Calculated properties

Compound  Symmetry  Case  Method  Remark  Result
(101) Ni2PrGe2 surface  I4/mmm, no. 139  top layer a half-occupied layer of Pr, then Ni  r²SCAN  -  workfunction 3.18 eV
m-HfO2  -  defect pair of S at the O position and S at the O position  r²SCAN  the host may rearrange around S_O–S_O(+8); S_O–S_O(+8) may not be converged; S_O–S_O(+6) may not be converged; the host may rearrange around S_O–S_O(+6); a level of S_O–S_O may be missing  transition level ε(+8/+6) measured from the VBM -0.09 eV
AgInTeS  I-42d, no. 122  random mixed crystal  HSE  -  calculated band gap 1.08 eV
β-Si3N4  -  defect pair of B at the Si position and Al at the Si position  HSE  shallow levels aren't counted  lower limit of the stable charge-state range -2 e
(100) NaCl-type AmSb surface  -  top layer AmSb, then AmSb  r²SCAN+rVV10  -  magnetization integrated within the sphere around each topmost Am atom 6.45 μ_B
Na3AgO2  Ibam  Ho on Na's site, site 4a at 0 0 0.25, in the growth that favours it most  r²SCAN with HSE06 band edges  further charges may be stable  energy of defect formation with the Fermi level at the gap centre 3.61 eV
(01-12) TiMgF6 surface  R-3, no. 148  top layer F, then 2 F  r²SCAN  -  position of filled surface states above the valence band edge 0.20 eV; azimuthally averaged tensile surface stress 0.2 N/m
(010) Al5V2Ge5 surface  Cmcm, no. 63  top layer Al, then Ge and 2 Al  r²SCAN  -  γ_surf 1.14 J/m2
B2 FeRh  Pm-3m  (100) surface, ending in Rh over Fe  r²SCAN  -  workfunction 4.25 eV
rock-salt SnP  Fm-3m  (100) surface, ending in SnP over SnP  r²SCAN  -  shift of the outer Sn atoms toward the vacuum, relative to the slab midplane -0.07 angstrom; shift of the outer P atoms toward the vacuum, relative to the slab midplane 0.08 angstrom
CaS3O10  P21/c  Ca vacancy, in the growth that favours it most  r²SCAN with HSE06 band edges  further charges may be stable  E_f(q = -1, EF = E_VBM) 3.82 eV; E_f(q = -2, EF = E_VBM) 6.68 eV
HoNaRb2F6  I4/m, no. 87  F interstitial, in the growth regime where the defect forms most readily  r²SCAN with HSE06 band edges  -  energy of defect formation with the Fermi level at the gap centre -0.48 eV